DFT results

Task: estimate the optB86b-vdW on r2SCAN geometries result for Al in solid solution in RuSi (Pm3̄m) (Δμi ≤ 0 and vacancy E_f ≥ 0 as the only bounds on the rich limits, no limits from other compounds) (remark: the same calculation in r2SCAN missed its lab check; may not be converged with the cell's size; this route is in doubt).
Answer: equilibrium activation energy of diffusion by Ru vacancies, from its most stable site (Ru-rich) 8.30 eV and equilibrium activation energy of diffusion by Ru vacancies, from its most stable site (Si-rich) 6.49 eV

Q: What does PBEsol on r2SCAN geometries give for dissolved Os in RuAl (Pm-3m) (rich limits set by the pure elements or spontaneous vacancies, ignoring other compounds) (remark: the same calculation in r2SCAN missed its lab check)?
A: The equilibrium activation energy of diffusion by Ru vacancies, from its most stable site (Ru-rich) is 4.44 eV and the equilibrium activation energy of diffusion by Ru vacancies, from its most stable site (Al-rich) is 3.19 eV.

Q: What does DFT (r2SCAN) give for dissolved Ca in RuTi (Pm-3m) (rich limits set by the pure elements or spontaneous vacancies, ignoring other compounds) (remark: this method missed its lab check; may not be converged with the cell's size; this route is in doubt)?
A: The equilibrium activation energy of diffusion by Ru vacancies, from its most stable site (Ru-rich) is 10.49 eV, the equilibrium activation energy of diffusion by Ti vacancies, from its most stable site (Ru-rich) is 4.74 eV, the equilibrium activation energy of diffusion by Ru vacancies, from its most stable site (Ti-rich) is 5.40 eV and the equilibrium activation energy of diffusion by Ti vacancies, from its most stable site (Ti-rich) is 6.43 eV.